compound	system	method	remark	solute-induced increase in specific grain boundary resistance [fΩ m²]	RA product [fΩ m²]	average electron reflection coefficient [%]	Landauer G/A [×10¹⁵ S/m²]
Ru solute at the fcc Ir Σ3 (112)[1-10] STGB	substitutional at Ir site, 1.38 solute atoms/nm²	LAK + Landauer transport	the same calculation in r2SCAN missed its lab check on pure metals' clean boundaries; the solute hardly binds there; the solute's site lies off the boundary plane; may not be converged	0.014	0.617	54.7	0.8874
Al substituting for Ni at the (111) twin boundary in MnP-type NiSi	2.63 solute atoms per nm²	LAK + Landauer transport	the same calculation in r2SCAN missed its lab check on pure metals' clean boundaries; the solute changed the boundary's structure; may not be converged	-0.27	1.36	45.2	0.3330
Ru substituting for Al at the Σ5 (210)[001] symmetric tilt grain boundary in CsCl-type NiAl	2.73 solute atoms per nm²	PBEsol + Landauer transport	the same calculation in r2SCAN missed its lab check on pure metals' clean boundaries; may not be converged	0.162	0.945	49.2	0.5201
Zn at a symmetric tilt GB (Σ11, GB plane (113), rotation axis [1-10]) in Mo (bcc)	substitutional at Mo site, 3.04 solute atoms/nm²	PBEsol + Landauer transport	the same calculation in r2SCAN missed its lab check on pure metals' clean boundaries; may not be converged	0.277	1.09	57.9	0.5295
Mg segregated at the fcc Al Σ5 (210)[001] symmetric tilt GB	substitutional at Al site, 1.12 solute atoms/nm²	LAK + Landauer transport	the same calculation in r2SCAN missed its lab check on pure metals' clean boundaries; may not be converged	0.046	0.495	40.7	0.8210
Si at the grain boundary of a Σ3 (110) twist bicrystal of bcc W	substitutional at W site, 1.17 solute atoms/nm²	PBEsol + Landauer transport	the same calculation in r2SCAN missed its lab check on pure metals' clean boundaries; the functionals differ widely on the added resistance; may not be converged	0.11	1.46	56.4	0.3862
substitutional Ru on Si sites at the (113) twin boundary in C54 TiSi₂	areal solute density 2.79 atoms/nm², lattice parameters ordered a < b < c	PBEsol + Landauer transport	the same calculation in r2SCAN missed its lab check on pure metals' clean boundaries; the solute changed the boundary's structure; may not be converged	0.030	1.69	50.3	0.2980
Mg at the [1-10]-tilt Σ11 (113) symmetric grain boundary in fcc Rh	substitutional at Rh site, 8.35 solute atoms/nm²	PBEsol + Landauer transport	the same calculation in r2SCAN missed its lab check on pure metals' clean boundaries; may not be converged	0.505	0.706	62.3	0.8831
manganese substituting for Co at the Σ3 (112)[1-10] symmetric tilt grain boundary in fluorite CoSi₂	number of solute atoms per unit GB area = 2.89 nm⁻²	LDA + Landauer transport	the same calculation in r2SCAN missed its lab check on pure metals' clean boundaries; the solute changed the boundary's structure; what a magnetic solute adds depends strongly on the functional; may not be converged	0.57	2.15	63.8	0.2964
Mn at the (11-24)[1-100] symmetric tilt grain boundary in hcp Ru	substitutional at Ru site, 3.1 solute atoms/nm²	PBEsol + Landauer transport	the same calculation in r2SCAN missed its lab check on pure metals' clean boundaries; what a magnetic solute adds depends strongly on the functional; may not be converged	-0.066	0.676	54.2	0.8023
phosphorus at the Σ17 (410)[001] symmetric tilt grain boundary in fcc copper	substitutional at Cu site, 3.79 solute atoms/nm²	r2SCAN + Landauer transport	this method missed its lab check on pure metals' clean boundaries; may not be converged	0.31	0.439	33.3	0.7580
Mo_Al substitution at the (112)[1-10] STGB in θ-CuAl₂	number of solute atoms per unit GB area = 1.21 nm⁻²	LAK + Landauer transport	the same calculation in r2SCAN missed its lab check on pure metals' clean boundaries; may include another fault beside the boundary; a lower structure may exist; may not be converged	0.318	0.930	47.5	0.5111
W substituting for Al at the Σ5 (310)[001] symmetric tilt grain boundary in L12 Al3Sc	1.89 solute atoms per nm²	PBEsol + Landauer transport	the same calculation in r2SCAN missed its lab check on pure metals' clean boundaries; may not be converged	-0.040	1.72	50.0	0.2907